[PBEsol + transition-state theory with r2SCAN vibrations] NbSi2 in P6222, Si-rich by 0.2 at.% (remark: the same calculation in r2SCAN missed its lab check on diffusion in compounds; a lower path may exist): Arrhenius activation energy of the basal-plane mass-transport diffusion coefficient of complete formula units (not a tracer coefficient) at 300 °C = 4.50 eV, log10 of the mass-transport (not tracer) diffusion coefficient of whole formula units in cm²/s at 100 °C in the basal plane = -64.3, log10 of the mass-transport (not tracer) diffusion coefficient of whole formula units in cm²/s at 300 °C in the basal plane = -43.1, log10 of the mass-transport (not tracer) diffusion coefficient of whole formula units in cm²/s at 400 °C in the basal plane = -37.2
[r2SCAN + transition-state theory with r2SCAN vibrations] Al3Ti in I4/mmm, Ti-rich by 0.2 at.%, D0_22 phase (remark: this method missed its lab check on diffusion in compounds; uses lower magnetic states in which it wasn't relaxed): Arrhenius activation energy of the basal-plane mass-transport diffusion coefficient of complete formula units (not a tracer coefficient) at 300 °C = 3.19 eV, log10 of the mass-transport (not tracer) diffusion coefficient of whole formula units in cm²/s at 100 °C in the basal plane = -45.7, log10 of the mass-transport (not tracer) diffusion coefficient of whole formula units in cm²/s at 300 °C in the basal plane = -30.7, log10 of the mass-transport (not tracer) diffusion coefficient of whole formula units in cm²/s at 400 °C in the basal plane = -26.5, frequency factor for net diffusion of entire formula units perpendicular to the c axis (not tracer diffusion) = 0.002 cm²/s, diffusional activation volume, net transport of stoichiometric formula units rather than tracer, in-plane (basal) = 1.01 atomic volumes
[RPBE + transition-state theory with r2SCAN vibrations] Al4Ca in I4/mmm, Ca-rich by 0.2 at.% (remark: the same calculation in r2SCAN missed its lab check on diffusion in compounds; a lower path may exist): Arrhenius activation energy of the basal-plane mass-transport diffusion coefficient of complete formula units (not a tracer coefficient) at 300 °C = 1.25 eV, log10 of the mass-transport (not tracer) diffusion coefficient of whole formula units in cm²/s at 100 °C in the basal plane = -20.3, log10 of the mass-transport (not tracer) diffusion coefficient of whole formula units in cm²/s at 300 °C in the basal plane = -14.3, log10 of the mass-transport (not tracer) diffusion coefficient of whole formula units in cm²/s at 400 °C in the basal plane = -12.7
[RPBE + transition-state theory with r2SCAN vibrations] HfAl in Cmcm, Al-rich by 0.2 at.% (remark: the same calculation in r2SCAN missed its lab check on diffusion in compounds; a lower path may exist): local Arrhenius slope −k_B ∂ln D/∂(1/T) at 300 °C for net-transport, non-tracer D of whole formula units along a = 3.62 eV, log10[D_f.u. (cm² s⁻¹)] for net mass transport, not tracer diffusion, at 100 °C, ∥ a = -51.4, log10[D_f.u. (cm² s⁻¹)] for net mass transport, not tracer diffusion, at 300 °C, ∥ a = -34.6, log10[D_f.u. (cm² s⁻¹)] for net mass transport, not tracer diffusion, at 400 °C, ∥ a = -29.8
[RPBE + transition-state theory with r2SCAN vibrations] Al2Ca in Fd-3m, stoichiometric composition (remark: the same calculation in r2SCAN missed its lab check on diffusion in compounds; a lower path may exist): E_a(D_f.u., 300 °C) for net transport of whole formula units, non-tracer = 1.93 eV, log10 of the mass-transport (not tracer) diffusion coefficient of whole formula units in cm²/s at 100 °C = -27.7, log10 of the mass-transport (not tracer) diffusion coefficient of whole formula units in cm²/s at 300 °C = -18.6, log10 of the mass-transport (not tracer) diffusion coefficient of whole formula units in cm²/s at 400 °C = -16.0
[RPBE + transition-state theory with r2SCAN vibrations] RhSi in Pnma, Rh-rich by 0.2 at.% (remark: the same calculation in r2SCAN missed its lab check on diffusion in compounds; a lower path may exist): local Arrhenius slope −k_B ∂ln D/∂(1/T) at 300 °C for net-transport, non-tracer D of whole formula units along a = 2.03 eV, log10[D_f.u. (cm² s⁻¹)] for net mass transport, not tracer diffusion, at 100 °C, ∥ a = -30.9, log10[D_f.u. (cm² s⁻¹)] for net mass transport, not tracer diffusion, at 300 °C, ∥ a = -21.3, log10[D_f.u. (cm² s⁻¹)] for net mass transport, not tracer diffusion, at 400 °C, ∥ a = -18.7
[r2SCAN + transition-state theory with r2SCAN vibrations] ScAl in Pm-3m, stoichiometric crystal (remark: this method missed its lab check on diffusion in compounds; a lower path may exist): E_a(D_f.u., 300 °C) for net transport of whole formula units, non-tracer = 2.97 eV, log10 of the mass-transport (not tracer) diffusion coefficient of whole formula units in cm²/s at 100 °C = -39.3, log10 of the mass-transport (not tracer) diffusion coefficient of whole formula units in cm²/s at 300 °C = -25.4, log10 of the mass-transport (not tracer) diffusion coefficient of whole formula units in cm²/s at 400 °C = -21.5, D_0(formula unit), net transport, not tracer = 6 cm²/s, activation volume for net-transport (non-tracer) diffusion of whole formula units = 1.16 atomic volumes
[r2SCAN + transition-state theory with r2SCAN vibrations] RuAl in Pm-3m, stoichiometric composition (remark: this method missed its lab check on diffusion in compounds; uses lower magnetic states in which it wasn't relaxed; a lower path may exist): E_a(D_f.u., 300 °C) for net transport of whole formula units, non-tracer = 4.67 eV, log10 of the mass-transport (not tracer) diffusion coefficient of whole formula units in cm²/s at 100 °C = -63.1, log10 of the mass-transport (not tracer) diffusion coefficient of whole formula units in cm²/s at 300 °C = -41.1, log10 of the mass-transport (not tracer) diffusion coefficient of whole formula units in cm²/s at 400 °C = -35.0, D_0(formula unit), net transport, not tracer = 0.9 cm²/s, activation volume for net-transport (non-tracer) diffusion of whole formula units = 1.35 atomic volumes
[r2SCAN + transition-state theory with r2SCAN vibrations] ScSi in Cmcm, stoichiometric composition (remark: this method missed its lab check on diffusion in compounds; a lower path may exist): E_a of the formula-unit net-transport diffusivity (not tracer) at 300 °C, ∥ c = 4.36 eV, log10 D_c of whole formula units (D_c in cm²/s, net transport along c, not tracer) at 100 °C = -59.0, log10 D_c of whole formula units (D_c in cm²/s, net transport along c, not tracer) at 300 °C = -38.4, log10 D_c of whole formula units (D_c in cm²/s, net transport along c, not tracer) at 400 °C = -32.7, pre-exponential factor of the net-transport (non-tracer) diffusion coefficient of whole formula units along the c axis = 0.9 cm²/s, activation volume of the effective mass-transport diffusion coefficient of complete formula units, non-tracer, ∥ c = 1.23 atomic volumes
[PBEsol + transition-state theory with r2SCAN vibrations] OsSi in Pm-3m, stoichiometric composition (remark: the same calculation in r2SCAN missed its lab check on diffusion in compounds; a lower path may exist): E_a(D_f.u., 300 °C) for net transport of whole formula units, non-tracer = 5.04 eV, log10 of the mass-transport (not tracer) diffusion coefficient of whole formula units in cm²/s at 100 °C = -68.5, log10 of the mass-transport (not tracer) diffusion coefficient of whole formula units in cm²/s at 300 °C = -44.7, log10 of the mass-transport (not tracer) diffusion coefficient of whole formula units in cm²/s at 400 °C = -38.2
[PBEsol + transition-state theory with r2SCAN vibrations] YSi in Cmcm, Si-rich by 0.2 at.% (remark: the same calculation in r2SCAN missed its lab check on diffusion in compounds; a lower path may exist): activation energy for net-transport (non-tracer) diffusion of whole formula units along the b axis at 300 °C = 2.89 eV, log10 D_b of whole formula units (D_b in cm²/s, net transport along b, not tracer) at 100 °C = -41.1, log10 D_b of whole formula units (D_b in cm²/s, net transport along b, not tracer) at 300 °C = -27.4, log10 D_b of whole formula units (D_b in cm²/s, net transport along b, not tracer) at 400 °C = -23.7
[PBEsol + transition-state theory with r2SCAN vibrations] VSi2 in P6222, Si-rich by 0.2 at.% (remark: the same calculation in r2SCAN missed its lab check on diffusion in compounds; leaves out a mechanism that could be faster; a lower path may exist): E_a of the formula-unit net-transport diffusivity (not tracer) at 300 °C, ∥ c = 4.48 eV, log10 D_c of whole formula units (D_c in cm²/s, net transport along c, not tracer) at 100 °C = -63.6, log10 D_c of whole formula units (D_c in cm²/s, net transport along c, not tracer) at 300 °C = -42.4, log10 D_c of whole formula units (D_c in cm²/s, net transport along c, not tracer) at 400 °C = -36.5
[RPBE + transition-state theory with r2SCAN vibrations] Pt2Si in I4/mmm, stoichiometric crystal (remark: the same calculation in r2SCAN missed its lab check on diffusion in compounds; a lower path may exist): Arrhenius activation energy of the basal-plane mass-transport diffusion coefficient of complete formula units (not a tracer coefficient) at 300 °C = 3.01 eV, log10 of the mass-transport (not tracer) diffusion coefficient of whole formula units in cm²/s at 100 °C in the basal plane = -42.2, log10 of the mass-transport (not tracer) diffusion coefficient of whole formula units in cm²/s at 300 °C in the basal plane = -28.0, log10 of the mass-transport (not tracer) diffusion coefficient of whole formula units in cm²/s at 400 °C in the basal plane = -24.1
[r2SCAN + transition-state theory with r2SCAN vibrations] Ti5Si3 in P63/mcm, Ti-rich by 0.2 at.% (remark: this method missed its lab check on diffusion in compounds; uses lower magnetic states in which it wasn't relaxed; a lower path may exist): E_a of the formula-unit net-transport diffusivity (not tracer) at 300 °C, ∥ c = 3.20 eV, log10 D_c of whole formula units (D_c in cm²/s, net transport along c, not tracer) at 100 °C = -46.3, log10 D_c of whole formula units (D_c in cm²/s, net transport along c, not tracer) at 300 °C = -31.4, log10 D_c of whole formula units (D_c in cm²/s, net transport along c, not tracer) at 400 °C = -27.2, pre-exponential factor of the net-transport (non-tracer) diffusion coefficient of whole formula units along the c axis = 0.0006 cm²/s, activation volume of the effective mass-transport diffusion coefficient of complete formula units, non-tracer, ∥ c = 0.63 atomic volumes
[PBEsol + transition-state theory with r2SCAN vibrations] Al5W in P6322, W-rich by 0.2 at.% (remark: the same calculation in r2SCAN missed its lab check on diffusion in compounds; a lower path may exist): E_a of the formula-unit net-transport diffusivity (not tracer) at 300 °C, ∥ c = 3.16 eV, log10 D_c of whole formula units (D_c in cm²/s, net transport along c, not tracer) at 100 °C = -45.5, log10 D_c of whole formula units (D_c in cm²/s, net transport along c, not tracer) at 300 °C = -30.6, log10 D_c of whole formula units (D_c in cm²/s, net transport along c, not tracer) at 400 °C = -26.4
[RPBE + transition-state theory with r2SCAN vibrations] TiSi2 in Cmcm, Ti-rich by 0.2 at.% (remark: the same calculation in r2SCAN missed its lab check on diffusion in compounds; leaves out a mechanism that could be faster; a lower path may exist): local Arrhenius slope −k_B ∂ln D/∂(1/T) at 300 °C for net-transport, non-tracer D of whole formula units along a = 4.55 eV, log10[D_f.u. (cm² s⁻¹)] for net mass transport, not tracer diffusion, at 100 °C, ∥ a = -58.1, log10[D_f.u. (cm² s⁻¹)] for net mass transport, not tracer diffusion, at 300 °C, ∥ a = -36.8, log10[D_f.u. (cm² s⁻¹)] for net mass transport, not tracer diffusion, at 400 °C, ∥ a = -30.8
[r2SCAN + transition-state theory with r2SCAN vibrations] ZrAl in Cmcm, 0.2 at.% excess Al (remark: this method missed its lab check on diffusion in compounds; a lower path may exist): local Arrhenius slope −k_B ∂ln D/∂(1/T) at 300 °C for net-transport, non-tracer D of whole formula units along a = 3.87 eV, log10[D_f.u. (cm² s⁻¹)] for net mass transport, not tracer diffusion, at 100 °C, ∥ a = -54.7, log10[D_f.u. (cm² s⁻¹)] for net mass transport, not tracer diffusion, at 300 °C, ∥ a = -36.6, log10[D_f.u. (cm² s⁻¹)] for net mass transport, not tracer diffusion, at 400 °C, ∥ a = -31.5, D_0,a(formula unit), net transport, not tracer = 0.003 cm²/s, a-axis formula-unit diffusion activation volume for net mass transport, not tracer diffusion = 0.98 atomic volumes
[RPBE + transition-state theory with r2SCAN vibrations] Ru2Al3 in I4/mmm, Ru-rich by 0.2 at.% (remark: the same calculation in r2SCAN missed its lab check on diffusion in compounds; uses lower magnetic states in which it wasn't relaxed; a lower path may exist): Arrhenius activation energy of the basal-plane mass-transport diffusion coefficient of complete formula units (not a tracer coefficient) at 300 °C = 2.07 eV, log10 of the mass-transport (not tracer) diffusion coefficient of whole formula units in cm²/s at 100 °C in the basal plane = -30.9, log10 of the mass-transport (not tracer) diffusion coefficient of whole formula units in cm²/s at 300 °C in the basal plane = -21.1, log10 of the mass-transport (not tracer) diffusion coefficient of whole formula units in cm²/s at 400 °C in the basal plane = -18.4
[PBEsol + transition-state theory with r2SCAN vibrations] Al3Li in Pm-3m, stoichiometric composition (remark: the same calculation in r2SCAN missed its lab check on diffusion in compounds; a lower path may exist): E_a(D_f.u., 300 °C) for net transport of whole formula units, non-tracer = 1.75 eV, log10 of the mass-transport (not tracer) diffusion coefficient of whole formula units in cm²/s at 100 °C = -24.4, log10 of the mass-transport (not tracer) diffusion coefficient of whole formula units in cm²/s at 300 °C = -15.9, log10 of the mass-transport (not tracer) diffusion coefficient of whole formula units in cm²/s at 400 °C = -13.7
[PBEsol + transition-state theory with r2SCAN vibrations] Ni5Al3 in Cmmm, 0.2 at.% excess Ni, with the a axis shorter than b (remark: the same calculation in r2SCAN missed its lab check on diffusion in compounds; a lower path may exist; a lower form of the defect may exist): local Arrhenius slope −k_B ∂ln D/∂(1/T) at 300 °C for net-transport, non-tracer D of whole formula units along a = 3.41 eV, log10[D_f.u. (cm² s⁻¹)] for net mass transport, not tracer diffusion, at 100 °C, ∥ a = -47.8, log10[D_f.u. (cm² s⁻¹)] for net mass transport, not tracer diffusion, at 300 °C, ∥ a = -31.9, log10[D_f.u. (cm² s⁻¹)] for net mass transport, not tracer diffusion, at 400 °C, ∥ a = -27.4
[RPBE + transition-state theory with r2SCAN vibrations] Ni2Si in Pnma, Si-rich by 0.2 at.% (remark: the same calculation in r2SCAN missed its lab check on diffusion in compounds; a lower path may exist): local Arrhenius slope −k_B ∂ln D/∂(1/T) at 300 °C for net-transport, non-tracer D of whole formula units along a = 0.99 eV, log10[D_f.u. (cm² s⁻¹)] for net mass transport, not tracer diffusion, at 100 °C, ∥ a = -20.8, log10[D_f.u. (cm² s⁻¹)] for net mass transport, not tracer diffusion, at 300 °C, ∥ a = -15.5, log10[D_f.u. (cm² s⁻¹)] for net mass transport, not tracer diffusion, at 400 °C, ∥ a = -14.3
[RPBE + transition-state theory with r2SCAN vibrations] NiSi in Pnma, stoichiometric crystal (remark: the same calculation in r2SCAN missed its lab check on diffusion in compounds; a lower path may exist): local Arrhenius slope −k_B ∂ln D/∂(1/T) at 300 °C for net-transport, non-tracer D of whole formula units along a = 3.07 eV, log10[D_f.u. (cm² s⁻¹)] for net mass transport, not tracer diffusion, at 100 °C, ∥ a = -41.5, log10[D_f.u. (cm² s⁻¹)] for net mass transport, not tracer diffusion, at 300 °C, ∥ a = -27.1, log10[D_f.u. (cm² s⁻¹)] for net mass transport, not tracer diffusion, at 400 °C, ∥ a = -23.0
[r2SCAN + transition-state theory with r2SCAN vibrations] Al5Mo in R-3c, Mo-rich by 0.2 at.% (remark: this method missed its lab check on diffusion in compounds; a lower path may exist): E_a of the formula-unit net-transport diffusivity (not tracer) at 300 °C, ∥ c = 2.69 eV, log10 D_c of whole formula units (D_c in cm²/s, net transport along c, not tracer) at 100 °C = -39.0, log10 D_c of whole formula units (D_c in cm²/s, net transport along c, not tracer) at 300 °C = -26.3, log10 D_c of whole formula units (D_c in cm²/s, net transport along c, not tracer) at 400 °C = -22.8, pre-exponential factor of the net-transport (non-tracer) diffusion coefficient of whole formula units along the c axis = 0.002 cm²/s, activation volume of the effective mass-transport diffusion coefficient of complete formula units, non-tracer, ∥ c = 0.71 atomic volumes
[r2SCAN + transition-state theory with r2SCAN vibrations] Al2Y in Fd-3m, 0.2 at.% excess Al (remark: this method missed its lab check on diffusion in compounds; a lower path may exist): E_a(D_f.u., 300 °C) for net transport of whole formula units, non-tracer = 2.13 eV, log10 of the mass-transport (not tracer) diffusion coefficient of whole formula units in cm²/s at 100 °C = -35.7, log10 of the mass-transport (not tracer) diffusion coefficient of whole formula units in cm²/s at 300 °C = -25.7, log10 of the mass-transport (not tracer) diffusion coefficient of whole formula units in cm²/s at 400 °C = -22.8, D_0(formula unit), net transport, not tracer = 1e-07 cm²/s, activation volume for net-transport (non-tracer) diffusion of whole formula units = 1.15 atomic volumes
[PBEsol + transition-state theory with r2SCAN vibrations] PdSi in Pnma, stoichiometric composition (remark: the same calculation in r2SCAN missed its lab check on diffusion in compounds; a lower path may exist): activation energy for net-transport (non-tracer) diffusion of whole formula units along the b axis at 300 °C = 2.53 eV, log10 D_b of whole formula units (D_b in cm²/s, net transport along b, not tracer) at 100 °C = -35.5, log10 D_b of whole formula units (D_b in cm²/s, net transport along b, not tracer) at 300 °C = -23.6, log10 D_b of whole formula units (D_b in cm²/s, net transport along b, not tracer) at 400 °C = -20.3
[PBEsol + transition-state theory with r2SCAN vibrations] PtAl in P213, 0.2 at.% excess Pt (remark: the same calculation in r2SCAN missed its lab check on diffusion in compounds; a lower path may exist): E_a(D_f.u., 300 °C) for net transport of whole formula units, non-tracer = 2.07 eV, log10 of the mass-transport (not tracer) diffusion coefficient of whole formula units in cm²/s at 100 °C = -32.3, log10 of the mass-transport (not tracer) diffusion coefficient of whole formula units in cm²/s at 300 °C = -22.5, log10 of the mass-transport (not tracer) diffusion coefficient of whole formula units in cm²/s at 400 °C = -19.8
[r2SCAN + transition-state theory with r2SCAN vibrations] Al3Zr in I4/mmm, stoichiometric crystal, D023 structure (remark: this method missed its lab check on diffusion in compounds; a lower path may exist): Arrhenius activation energy of the basal-plane mass-transport diffusion coefficient of complete formula units (not a tracer coefficient) at 300 °C = 4.41 eV, log10 of the mass-transport (not tracer) diffusion coefficient of whole formula units in cm²/s at 100 °C in the basal plane = -59.9, log10 of the mass-transport (not tracer) diffusion coefficient of whole formula units in cm²/s at 300 °C in the basal plane = -39.1, log10 of the mass-transport (not tracer) diffusion coefficient of whole formula units in cm²/s at 400 °C in the basal plane = -33.3, frequency factor for net diffusion of entire formula units perpendicular to the c axis (not tracer diffusion) = 0.5 cm²/s, diffusional activation volume, net transport of stoichiometric formula units rather than tracer, in-plane (basal) = 1.56 atomic volumes
[RPBE + transition-state theory with r2SCAN vibrations] IrSi in Pnma, Si-rich by 0.2 at.% (remark: the same calculation in r2SCAN missed its lab check on diffusion in compounds; the perfect crystal would probably distort at 0 K; a lower path may exist; the crystal distorts easily, so it may depend on the cell; may not be converged with the cell's size): activation energy for net-transport (non-tracer) diffusion of whole formula units along the b axis at 300 °C = 2.25 eV, log10 D_b of whole formula units (D_b in cm²/s, net transport along b, not tracer) at 100 °C = -37.0, log10 D_b of whole formula units (D_b in cm²/s, net transport along b, not tracer) at 300 °C = -26.3, log10 D_b of whole formula units (D_b in cm²/s, net transport along b, not tracer) at 400 °C = -23.4
[r2SCAN + transition-state theory with r2SCAN vibrations] Ta2Si in I4/mcm, Si-rich by 0.2 at.% (remark: this method missed its lab check on diffusion in compounds; a lower path may exist): Arrhenius activation energy of the basal-plane mass-transport diffusion coefficient of complete formula units (not a tracer coefficient) at 300 °C = 4.86 eV, log10 of the mass-transport (not tracer) diffusion coefficient of whole formula units in cm²/s at 100 °C in the basal plane = -70.5, log10 of the mass-transport (not tracer) diffusion coefficient of whole formula units in cm²/s at 300 °C in the basal plane = -47.7, log10 of the mass-transport (not tracer) diffusion coefficient of whole formula units in cm²/s at 400 °C in the basal plane = -41.3, frequency factor for net diffusion of entire formula units perpendicular to the c axis (not tracer diffusion) = 1e-05 cm²/s, diffusional activation volume, net transport of stoichiometric formula units rather than tracer, in-plane (basal) = 1.22 atomic volumes
[RPBE + transition-state theory with r2SCAN vibrations] Al2La in Fd-3m, La-rich by 0.2 at.% (remark: the same calculation in r2SCAN missed its lab check on diffusion in compounds; a lower path may exist): E_a(D_f.u., 300 °C) for net transport of whole formula units, non-tracer = 1.50 eV, log10 of the mass-transport (not tracer) diffusion coefficient of whole formula units in cm²/s at 100 °C = -24.9, log10 of the mass-transport (not tracer) diffusion coefficient of whole formula units in cm²/s at 300 °C = -17.8, log10 of the mass-transport (not tracer) diffusion coefficient of whole formula units in cm²/s at 400 °C = -15.9
[PBEsol + transition-state theory with r2SCAN vibrations] Hf2Si in I4/mcm, stoichiometric composition (remark: the same calculation in r2SCAN missed its lab check on diffusion in compounds; a lower path may exist): Arrhenius activation energy of the basal-plane mass-transport diffusion coefficient of complete formula units (not a tracer coefficient) at 300 °C = 6.12 eV, log10 of the mass-transport (not tracer) diffusion coefficient of whole formula units in cm²/s at 100 °C in the basal plane = -81.7, log10 of the mass-transport (not tracer) diffusion coefficient of whole formula units in cm²/s at 300 °C in the basal plane = -52.8, log10 of the mass-transport (not tracer) diffusion coefficient of whole formula units in cm²/s at 400 °C in the basal plane = -44.8
[PBEsol + transition-state theory with r2SCAN vibrations] CaSi in Cmcm, Ca-rich by 0.2 at.% (remark: the same calculation in r2SCAN missed its lab check on diffusion in compounds; a lower path may exist): local Arrhenius slope −k_B ∂ln D/∂(1/T) at 300 °C for net-transport, non-tracer D of whole formula units along a = 2.98 eV, log10[D_f.u. (cm² s⁻¹)] for net mass transport, not tracer diffusion, at 100 °C, ∥ a = -42.4, log10[D_f.u. (cm² s⁻¹)] for net mass transport, not tracer diffusion, at 300 °C, ∥ a = -28.3, log10[D_f.u. (cm² s⁻¹)] for net mass transport, not tracer diffusion, at 400 °C, ∥ a = -24.4